Calculated properties

bare Mo(110), inhibitor layer of acetic acid (bound by AcOH → C2H3O* + O* + ½ H2), 1.54 nm² cell | RPBE//r²SCAN+rVV10 (remark: r2SCAN+rVV10 missed its lab check on layers' densities and losses; the first product reacted further) | maximum coverage before sites run out or added molecules gain over 1.7 eV less than the first: 3.9 molecules per nm²
adsorbed SiBr$_{4}$ on the Mo–Si-terminated t-MoSi$_{2}$(110) surface (t = tetragonal) | rev-vdW-DF2 (remark: this method missed its lab check) | E$_{ads}$ (negative if bound): -2.52 eV | formation energy relative to HBr(g), SiH$_{4}$(g) and H$_{2}$(g): -5.51 eV
Σ9 CSL boundary in fcc Al (asymmetric tilt, (552)/($\bar{1}$$\bar{1}$2) planes, [1$\bar{1}$0] axis) | PBEsol + Landauer transport (remark: the same calculation in r2SCAN missed its lab check) | areal resistance: 0.364 fΩ m² | ⟨R⟩ for electrons impinging from the (552) grain: 34.2 % | ⟨R⟩ for electrons impinging from the ($\bar{1}$$\bar{1}$2) grain: 35.8 % | Landauer–Büttiker conductance per unit area: 0.9607 ×10¹⁵ S/m²
gas-phase reaction CH3Br → CH2Br + H | ωB97M-V//PBE0-D3(BJ) | bond dissociation enthalpy (BDE) at 298 K: 420.6 kJ mol⁻¹ | Gibbs free energy change of the reaction at 298 K and 1 bar: 382 kJ mol⁻¹ | Gibbs free energy change of the reaction at 500 K and 1 bar: 355 kJ mol⁻¹ | Gibbs free energy change of the reaction at 700 K and 1 bar: 326 kJ mol⁻¹
W (110), bare, HfI4 adsorbed on a full inhibitor layer of acetic acid (bound by AcOH → C2H3O2* + ½ H2; 7.4 per nm²), 1.48 nm² cell, gas at 10 Pa | transition-state theory on optB88-vdW//r²SCAN+rVV10 (remark: not checked against measurements; with estimated vibrations) | log10 θ$_{eq}$ of the intact molecule at 250 °C, neglecting reactions: -8.8
CH$_{3}$CH$_{2}$CH$_{3}$ on CsCl-type RuSi(110) terminated by both Ru and Si | r²SCAN+rVV10//rev-vdW-DF2 (remark: the same calculation in rev-vdW-DF2 missed its lab check) | E$_{ads}$ (negative if bound): -0.43 eV | formation energy referenced to gas-phase CH$_{4}$ and H$_{2}$: 1.08 eV
NH$_{2}$ adsorbed on (111)-oriented rhodium after prior adsorption of 1.9 C₅H₅ groups per nm², 1.57 nm² cell | optB88-vdW//rev-vdW-DF2 (remark: the same calculation in rev-vdW-DF2 missed its lab check on clean surfaces) | formation energy referenced to gas-phase NH$_{3}$ and H$_{2}$: -0.33 eV
a-Al$_{2}$O$_{3}$ (7.2 F/nm²), Hf atom (bonded to 4 Cl, and to F and O of the surface) of intact adsorbed HfCl4, coverage 0.90 per nm² | r²SCAN on r²SCAN+rVV10 geometries (remark: one small patch, and a learned potential made the glass; the surface is metastable, as it has a lower form; at best metastable, as a reacted form is lower) | ground-state Bader charge of Hf: 2.47 e | q$_{Bader}$(Hf) with the core hole (hole charge included): 2.49 e | increase in the adsorbate's Bader electron population with the core hole (an overestimate of the charge transfer): 0.20
slab model of the tetragonal HfO$_{2}$ (110) surface (P42/nmc, free-standing, 4 cation layers), indexed on a 3.6 × 3.6 × 5.2 Å cell, with 2 × (O replaced by 2 F) on each face per 26 Å² cell | LDA on r²SCAN+rVV10 geometries (remark: not checked against measurements) | bulk energy difference ΔE, parent phase minus monoclinic (P21/c) phase: 114.6 meV per cation
breaking of the In-P bond in a cluster model of InP, In(OH)$_{2}$(H$_{2}$O)-PH$_{2}$, on reaction with HF$_{2}$⁻ in the aqueous phase, 3 further explicit waters, etchant at 1 mol/L, a path on which the metal first binds the new group | LC-ωPBE-D3(BJ)/SMD//B3LYP-D4 (remark: this method missed its lab check; the metal has fewer neighbors than in many solids, so may react far more easily than its film; the metal may hold too few waters; ωB97M-V's barriers on metals are below measured ones) | maximum Gibbs energy rise from the reactants or any on- or off-path minimum to a later transition state at 25 °C: 62.5 kJ mol⁻¹ | log10 of the Eyring rate constant per bond (s⁻¹) at 25 °C and 1 M etchant: 1.8
O solute at an asymmetric (9 $\bar{5}$ $\bar{4}$ $\bar{3}$)/($\bar{3}$ 8 $\bar{5}$ $\bar{7}$) boundary (θ = 77°) in HCP Ru, lowest arrangement found, 2.17 solute atoms per nm² | r2SCAN (remark: not checked against measurements; the solute changed the boundary's structure) | E$_{seg}$ relative to the most stable site in bulk Ru, averaged per solute atom (negative if bound): -2.58 eV
HgIn [R$\bar{3}$m], r2SCAN structure | HSE06 | ⟨v$_{F}$⟩: 15.9 ×10⁵ m/s